Calculated properties

When a neutral O vacancy (next to 1 Ge, 1 Ti and 1 Zr) in GeO8TiZr2 in #12 (36-site supercell) is calculated with HSE06, the calculated largest energy gap near the Fermi level is 2.275 eV and the calculated HOMO-LUMO gap is 2.275 eV.